BeBiO₃ (space group R3, No. 146) by DFT-LDA (remark: doubtful: it includes the strain energy of another functional's geometry) → formation energy -1.67 eV per atom
Fr₂Mn₂BrCl₅ (space group Amm2, No. 38), uniaxially strained by +0.8% along [100] by r²SCAN (remark: not the ground state) → magnetic moment 1.00 μB per atom
Li2Ga2Se3S (space group C2) by HISS+SOC → calculated band gap 3.86 eV
rock-salt NaBr (space group Fm-3m), -1% uniaxial strain along [110] by rSCAN → electron effective mass 0.32 electron masses
CuAgIn₄ (space group P4/mmm, No. 123) by HSEsol → volume 21.7 Å³ per atom
CaCdF4 (space group P4/mmm) by GGA-PBEsol (remark: doubtful: two programs disagree under PBEsol) → mean lattice thermal conductivity at 300 K 4.074 W/(m K), lattice thermal conductivity across the c axis at 300 K 4.236 W/(m K), lattice thermal conductivity along the c axis at 300 K 3.751 W/(m K), mean lattice thermal conductivity at 300 K with a single isotope of each element 4.086 W/(m K)
SrHOI (space group P6₃mc, No. 186) by r²SCAN → hole mass (harmonic mean over directions) 0.890 m_e
Cu3Au-type Pt₃Cd by AM05 (remark: doubtful) → mean Fermi velocity 4.050 10⁵ m/s
Ti₂PtN (space group R3̄m, No. 166) by PET-OMat-S (machine-learned potential) → volume 12.8 Å³ per atom
Pd2Cd5Ag (space group Cmmm) by GGA-PBEsol → calculated band gap 0.00 eV
WAl (space group Fd3̄m, No. 227) by r²SCAN → density of states within about 0.2 eV of the Fermi level 0.191 states/eV per atom, mean Fermi velocity 4.499 10⁵ m/s, Drude plasma energy (mean over directions) 2.921 eV, resistivity times mean free path, ρλ (mean over directions) 33.93 10⁻¹⁶ Ω m²
Al₄S₄TeSe (space group Cm, No. 8) by HSE06+D3(BJ) → formation energy -1.06 eV per atom
Ni₂Sn (space group Pmmn, No. 59) by LDA (VWN) → calculated band gap 0.00 eV
ZnHgTe2 (space group P3m1), +3% biaxial strain in the (11-20) plane, other dimensions held by WC → energy relative to the unstrained cell 18.10 meV/atom, mean in-plane stress, positive in tension 2.804 GPa
RaAu₂I₆ (space group I4/mmm, No. 139) by GGA-PBEsol → bulk modulus 31 GPa
BaMgBiBr (space group R3̄m, No. 166) by optB88-vdW → formation energy -1.38 eV per atom